{"formula": "Zr3Ni4As4", "sg": "Immm, #71", "xc": "r2SCAN", "K_0 [GPa]": 160}
{"formula": "chalcopyrite AgInSe2", "sg": "I-42d", "case": "no spin", "xc": "r²SCAN+rVV10", "calculated minimum direct band gap [eV]": 0.37, "observed": "AgInSe2 (chalcopyrite, I-42d): band gap 1.24 eV (300 K)"}